1. amorphous PtAl, melt-quenched, atoms at rest: LDA + Kubo-Greenwood on PBEsol geometries (remark: the same calculation in r2SCAN missed its lab check on glasses; a learned potential made the glass) residual resistivity 130 μΩ cm